Computed values

a C dangling bond (backed by three C) near the interface of SiO2 on diamond(111), 0.9 Å into the diamond from interface 1 by HSE06 (remark: one site in one model; one charge is only metastable; this method failed its lab check on Si and SiC) → transition level above valence band of diamond (+1/0) -0.05 eV